Simulation summary

Calculations on the reaction Ru(CH2CHCHCH2)(PhEt)* → Ru(PhEt)* + CH2CHCHCH2* on Ru(10-11) (PhEt: ethylbenzene) with r²SCAN+rVV10//rev-vdW-DF2 (remark: the same calculation in rev-vdW-DF2 missed its lab check; an adsorbate's ring lies on the surface, and has nearly left its metal) yield an activation barrier from the adsorbed reactant of 0.11 eV.
Calculations on the reaction Ir(C2H4)2(Cp)* → Ir(C2H4)2* + (Cp)* on Ir(211) precovered with 7.7 NH per nm² (simulation cell of 1.82 nm² in the surface plane) with optB88-vdW//rev-vdW-DF2 (remark: the same calculation in rev-vdW-DF2 missed its lab check on clean surfaces' barriers; an adsorbate's ring lies on the surface, and has nearly left its metal) yield an activation barrier from the adsorbed reactant of 0.21 eV.
Calculations on the reaction NH3* → NH2* + H* on Mo(321) precovered with 3.0 (CH3)3CN per nm² (1.67 nm² cell) with RPBE//rev-vdW-DF2 (remark: the layer rearranges into a lower form than its reference; the layer has a lower arrangement that the search missed; counts from the reactant's rearranged layer; the top may be too high, as its layer is in a higher form than the reactant's; the search may have missed a lower arrangement of the layer) yield an activation barrier from the adsorbed reactant of 1.20 eV.
Calculations on the reaction Rh(hfac)(CO)2* → Rh(CO)2* + hfac* on Rh(211) precovered with 5.6 O per nm² (1.78 nm² cell, hfac: hexafluoroacetylacetonate) with r²SCAN+rVV10//rev-vdW-DF2 (remark: the same calculation in rev-vdW-DF2 missed its lab check on clean surfaces' barriers; the slab's lower magnetic state isn't used; DFT didn't follow the whole path) yield an activation barrier from the adsorbed reactant of 0.79 eV and an energy of the transition state relative to the gas-phase reactant of -1.96 eV.
With rev-vdW-DF2, we obtain for Ta(CH3)3Cl2* → Ta(CH3)2Cl2* + CH3* on Cl-precovered, Si-terminated TaSi2(10-12) (7.9 Cl/nm²) (simulation cell of 1.53 nm² in the surface plane) (remark: this method missed its lab check on clean surfaces' barriers; the surface itself rearranges; the layer rearranges into a lower form than its reference; counts from the reactant's rearranged layer; the top may be too high, as its layer is in a higher form than the reactant's; may include a further rebuilding of the surface; DFT didn't follow the whole path) an activation barrier from the adsorbed reactant of 0.91 eV.
With RPBE//rev-vdW-DF2, we obtain for the reaction SiH2OH* → SiHOH* + H* on Mo/Si-terminated tetragonal MoSi2(110) an activation barrier from the adsorbed reactant of 0.78 eV.
Calculations on the reaction AlH3(N(CH3)3)* → AlH3* + N(CH3)3* on Al/Cu-terminated η2-CuAl(001) (axes b < c < a) with rev-vdW-DF2 (remark: this method missed its lab check; the saddle has no imaginary mode on a rigid slab) yield an activation barrier from the adsorbed reactant of 1.35 eV and an energy of the transition state relative to the gas-phase reactant of -0.82 eV.
With rev-vdW-DF2, we obtain for the reaction Ni(iPr-amd)2* → Ni(CH3CH(CH3)NC(CH2)NCH(CH3)CH3)(iPr-amd)* + H* on Ni/Si-terminated NiSi(111) precovered with 3.9 Cl per nm² (1.54 nm² cell, iPr-amd: N,N'-diisopropylacetamidinate) (remark: this method missed its lab check on clean surfaces' barriers; the surface itself rearranges; the layer rearranges into a higher form than its reference, and a lower one may exist; an adsorbed state may be short-lived; the saddle has no imaginary mode on a rigid slab; the search may have missed a lower arrangement of the layer) an activation barrier from the adsorbed reactant of 1.47 eV.
With RPBE//rev-vdW-DF2, we obtain for *CH3C(O)O → *CH2C(O)O + *H over Pt(111) an activation barrier from the adsorbed reactant of 1.87 eV.
Calculations on the reaction Al(CH3)2(Cp)* → Al(CH3)(Cp)* + CH3* on Al/Ni-terminated NiAl(110) with optB88-vdW//rev-vdW-DF2 (remark: the same calculation in rev-vdW-DF2 missed its lab check; an adsorbate's ring lies on the surface, and has nearly left its metal) yield an activation barrier from the adsorbed reactant of 0.16 eV.
Calculations on the dissociation of adsorbed CoH(PF3)4 into adsorbed Co(PF3)4 and H on PF3-precovered Co/Si-terminated CoSi(100) (2.6 PF3/nm²) (simulation cell of 1.56 nm² in the surface plane) with optB88-vdW//rev-vdW-DF2 (remark: the same calculation in rev-vdW-DF2 missed its lab check on clean surfaces' barriers) yield an activation barrier from the adsorbed reactant of 0.62 eV and an energy of the transition state relative to the gas-phase reactant of -0.50 eV.
Calculations on the reaction Al(CH3CH(CH2)CH3)(Me-amd)* → Al(CH3CH(CH2)CH3)* + Me-amd* on Al/Ru-terminated RuAl(110) (Me-amd: N,N'-dimethylacetamidinate) with RPBE//rev-vdW-DF2 yield an activation barrier from the adsorbed reactant of 0.37 eV.
With optB88-vdW//rev-vdW-DF2, we obtain for Ti(CH2)Cl3* → TiCl3* + CH2* on the Si/Ti-terminated C54-TiSi2(131) surface, indexed with a < b < c (remark: the same calculation in rev-vdW-DF2 missed its lab check) an activation barrier from the adsorbed reactant of 0.51 eV.
With r²SCAN+rVV10//rev-vdW-DF2, we obtain for SiH2Cl2(a) → SiHCl2(a) + H(a) on Si-terminated CoSi2(111) predosed to a coverage of 9.0 Cl atoms/nm² (simulation cell of 1.12 nm² in the surface plane) (remark: the same calculation in rev-vdW-DF2 missed its lab check on clean surfaces' barriers; the surface itself rearranges; the layer rearranges into a higher form than its reference, and a lower one may exist; may include a further rebuilding of the surface; a lower path may have been missed) an activation barrier from the adsorbed reactant of 2.64 eV, a reverse activation barrier from the separately adsorbed products of 2.34 eV and an energy of the transition state relative to the gas-phase reactant of 2.36 eV.
With RPBE//rev-vdW-DF2, we obtain for the reaction Al(MeCp)Cl2* → Al(MeCp)Cl* + Cl* on Al-terminated D023-ZrAl3(110) an activation barrier from the adsorbed reactant of 0.04 eV and an energy of the transition state relative to the gas-phase reactant of -0.96 eV.
With r²SCAN+rVV10//rev-vdW-DF2, we obtain for Nb(CH3)3Cl2* → Nb(CH3)2Cl2* + CH3* on H-precovered, Si-terminated NbSi2(10-12) (9.8 H/nm²) (simulation cell of 1.53 nm² in the surface plane) (remark: the same calculation in rev-vdW-DF2 missed its lab check on clean surfaces' barriers; the layer rearranges into a higher form than its reference, and a lower one may exist) an activation barrier from the adsorbed reactant of 0.08 eV, an energy of the transition state relative to the gas-phase reactant of -0.65 eV and an energy of the transition state less that on the clean surface, both relative to the gas of 0.85 eV.